Crystal	Case	Method	Remark	Excess stress per face along the cell's 5.04 Å edge (positive if tensile) [N/m]	Excess stress per face perpendicular to the cell's 5.04 Å edge (positive if tensile) [N/m]	Magnitude of the shear excess stress per face along the cell's 5.04 Å edge [N/m]
substrate-free Hf0.5Zr0.5O2 film with a thickness of 3 cation layers, cut parallel to the (101) plane of the polar Pca21 crystal	polar axis along c, alternating Hf and Zr planes, clean surfaces labeled by the as-cut polarization	r²SCAN+rVV10	not checked against measurements; the film left that phase as it relaxed, and what it became depends on the search	-1.02	2.73	0.25